DFT results

Ni substituting for Pt (11-fold site) in LaPt6Ge3Si (P-6m2) (1 in 18) was studied in BEEF-vdW, where its density of states within about 0.4 eV of the Fermi level equals 0.451 states/eV per atom. the AgAs2AuBa2 (11-20) surface (P-6m2) (4.5 Å film) was studied in r2SCAN+SOC (remark: doubtful: it includes the strain energy of another functional's geometry), where its surface energy equals 0.70 J/m2. the Ir2RuW3 (101) surface (P4/mmm) (10.7 Å film) was studied in r2SCAN, where its density of states within about 0.2 eV of the Fermi level equals 0.804 states/eV per atom. Within LDA, Ba2BiSbO6 (C2/m) is found to have an energy of mixing from BaBiO3 and BaSbO3 in the C2/m structure of -108.6 meV/atom. Within PBEsol, the BiCa2MnO6 (010) surface (C2/m) (11.1 Å film) (remark: not the ground state; doubtful) is found to have a surface energy of 0.64 J/m2. A freestanding sheet of Hf2PtS3Se3 (Cm) (2 layers) was studied in r2SCAN+rVV10 (remark: doubtful), where its electron effective mass equals 0.97 m_e. Within HSE06, the (110) surface of Ir3Ni7 (C2/m) (10.4 Å film) is found to have a computed band gap of 0.00 eV. Within SevenNet-0 (machine-learned potential), Al2S3 (I41md) is found to have a shear modulus (Hill average) of 15.90 GPa, a Young's modulus (Hill average) of 40.27 GPa, an elastic constant C11 of 69.73 GPa, an elastic constant C12 of 12.31 GPa, an elastic constant C13 of 12.60 GPa and an elastic constant C33 of 47.56 GPa. Within r2SCAN, the (010) surface of Ag2CuAl4 (Imm2) (9.6 Å film) is found to have a mean distance to the nearest neighbour of 2.647 Å, a distance between the film's outermost nuclei of 8.297 Å and a shortest distance between two atoms of 2.532 Å. Within PBEsol, AlNa2ScSe3Te (C2/m) is found to have a hole mass (harmonic mean over directions) of 0.318 m_e and an energy of mixing from Na2AlScTe4 and Na2AlScSe4 in the P2/m structure of 24.99 meV/atom. A substitutional phosphorus impurity at the sulfur site (PS) (site 1 of 2) in ordered ScSe0.25S0.75 (Cmmm) (1 in 12) was studied in PET-MAD-S 1.6 (machine-learned potential), where its substitution energy equals 0.57 eV. A neutral Te vacancy (site 2 of 2) in Pt3SeTe5 (P31m) (27-atom cell) was studied in r2SCAN, where its mean outward shift of the defect site's first shell of neighbours equals 0.106 Å and its largest shift of a host atom equals 0.202 Å. As5Ga6P (P31m) was studied in PBEsol, where its computed widest gap near the Fermi level equals 0.647 eV and its computed gap between filled and empty levels equals 0.647 eV. Within HSE06, the Al3CuSi2Zr3 (10-10) surface (P-62m) (5.8 Å film) is found to have a density of states within about 0.2 eV of the Fermi level of 0.556 states/eV per atom. Within TM, a neutral vacant silver site (VAg) in AgMg5Zn2 (Fmmm) (32-atom cell) is found to have a density of states within about 0.4 eV of the Fermi level of 0.340 states/eV per atom. the AsRhTi (10-10) surface (P-62m) (16.7 Å film) was studied in PET-OMAD-S (machine-learned potential), where its surface energy equals 1.96 J/m2. Ca4ScTe8Y3 (R-3m) was studied in mBEEF, where its density of states within about 0.4 eV of the Fermi level equals 0.482 states/eV per atom. Fe substituting for V (next to 2 Al, 6 Cr and 6 V) in V6Cr5Al (Immm) (8.33% Fe) was studied in r2SCAN, where its density of states within about 0.4 eV of the Fermi level equals 0.780 states/eV per atom. Within PBEsol, the Ba2BiLi2Sb (11-20) surface (P-6m2) (4.9 Å film) is found to have an electron affinity of 2.14 eV. the AuIn2SbSn2 (11-20) surface (R-3m) (10.8 Å film) was studied in r2SCAN, where its computed band gap equals 0.00 eV. Within HSE06, the AlAsGa2Se3 (010) surface (Cm) (7.7 Å film) (remark: doubtful: the cells may differ in a second way, such as a distortion that only some of them made, so their differences needn't come from the stated change) is found to have a surface energy of 0.37 J/m2. Within r2SCAN+rVV10, a sheet of Hf2S3Te (Pm) (1 layer) (remark: doubtful: it includes the strain energy of another functional's geometry) is found to have a formation energy of -1.58 eV/atom. A neutral vacant iridium site (VIr) (site 2 of 3) in Ir2K3O6 (R-3) (44-atom cell) was studied in rSCAN, where its net spin moment of the cell equals 3 μB. Within PBEsol+D3(BJ), ordered ZnGe0.5Si0.5As2 (I-4) is found to have a hole mass (harmonic mean over directions) of 0.139 m_e. Within HSE06, the Mo2Ta3W2 (010) surface (P-1) (11.9 Å film) is found to have a computed band gap of 0.00 eV. Cd substituting for Mg (12-fold site) in Mg6ZnIn2 (P-62m) (1 in 18) was studied in HSE06 (remark: doubtful: it includes the strain energy of another functional's geometry), where its substitution energy equals 0.07 eV. Within optB88-vdW, a (001)-cut slab of AgMg6Pt5 (about 14 Å thick ({101} on the underlying tetragonal axes), with In for the outermost Mg) is found to have a work function of 4.63 eV. A neutral Cd vacancy in MgCdZn2Te4 (I-4) (40-atom cell) was studied in BLYP+U, where its computed widest gap near the Fermi level equals 1.442 eV and its computed gap between filled and empty levels equals 0.000 eV. Within r2SCAN+rVV10, neutral antisite nickel on the aluminum sublattice (NiAl) in AlCu2Ni3 (P-3) (36-atom cell, from the pure elements) is found to have a formation energy of 1.79 eV. Within PBEsol, the MnMoV2 (110) surface (F-43m) (8.3 Å film) is found to have a density of states within about 0.2 eV of the Fermi level of 1.070 states/eV per atom. Within PET-OMat-S+D3(BJ) (machine-learned potential), ordered In0.8Ga0.2P0.8Sb0.2 (Imm2) is found to have a bulk modulus of 60 GPa. Within r2SCAN, the (11-20) surface of SrGeF (R-3m) (4.1 Å film) is found to have an ionization potential of 3.45 eV.